{"formula": "Fr2OsO2F4", "sg": "C2/m, #12", "xc": "r2SCAN", "theoretical direct gap Eg^dir [eV]": 1.63, "theoretical band gap with SOC [eV]": 1.61, "theoretical direct gap Eg,dir with spin-orbit coupling included [eV]": 1.61}
{"formula": "K2AgMgBr5", "sg": "Cmc21, #36", "xc": "HSE06", "theoretical direct gap Eg^dir [eV]": 4.14, "theoretical band gap with SOC [eV]": 4.11}
{"formula": "Nb2VS6", "sg": "C2/m, #12", "xc": "HSE06", "theoretical direct gap Eg^dir [eV]": 0.27}
{"formula": "CaMg2(SO4)3", "sg": "P63/m, #176", "xc": "HSE06", "theoretical direct gap Eg^dir [eV]": 7.94, "theoretical band gap with SOC [eV]": 7.84}
{"formula": "Cs2KLuF6", "sg": "I4/m", "xc": "r2SCAN", "theoretical direct gap Eg^dir [eV]": 6.36}
{"formula": "BiMnInO6", "sg": "P-31c, #163", "xc": "r2SCAN+U", "theoretical direct gap Eg^dir [eV]": 1.73, "theoretical band gap with SOC [eV]": 1.69}
{"formula": "AlSe", "sg": "P63/mmc, #194", "xc": "GW (G0W0 from r2SCAN)", "theoretical direct gap Eg^dir [eV]": 3.52, "Z_VBM": 0.78, "quasi-particle pole strength at the conduction band bottom": 0.80, "theoretical band gap with SOC [eV]": 2.39, "theoretical direct gap Eg,dir with spin-orbit coupling included [eV]": 3.51}
{"formula": "scrutinyite (PbO2)", "measured": "PbO2 (β, P42/mnm): optical gap = 1.7 eV", "xc": "HSE06", "theoretical direct gap Eg^dir [eV]": 0.20, "theoretical band gap with SOC [eV]": 0.22, "theoretical direct gap Eg,dir with spin-orbit coupling included [eV]": 0.22}
{"formula": "NaSO2", "sg": "P2/c", "xc": "r2SCAN", "theoretical direct gap Eg^dir [eV]": 2.70}
{"formula": "LiCaBO3", "sg": "Pbca", "xc": "r2SCAN", "theoretical direct gap Eg^dir [eV]": 5.96}
{"formula": "Cu4BrCl5", "sg": "Pmmn", "xc": "HSE06", "theoretical direct gap Eg^dir [eV]": 0.39}
{"formula": "C14H17NO5", "sg": "P21", "xc": "r2SCAN+rVV10", "theoretical direct gap Eg^dir [eV]": 2.79}
{"formula": "C4H7KO6", "sg": "Cc, #9", "xc": "HSE06", "theoretical direct gap Eg^dir [eV]": 6.45, "theoretical band gap with SOC [eV]": 6.36}
{"formula": "TlSbCl6", "sg": "C2/c, #15", "xc": "HSE06", "theoretical direct gap Eg^dir [eV]": 3.48, "theoretical band gap with SOC [eV]": 3.41, "theoretical direct gap Eg,dir with spin-orbit coupling included [eV]": 3.48}
{"formula": "BiGa2O2(AsO4)", "sg": "C2/c, #15", "xc": "r2SCAN", "theoretical direct gap Eg^dir [eV]": 2.68, "theoretical band gap with SOC [eV]": 2.46}
{"formula": "Sr2N2Cl", "sg": "C2/c, #15", "xc": "r2SCAN", "theoretical direct gap Eg^dir [eV]": 0.40}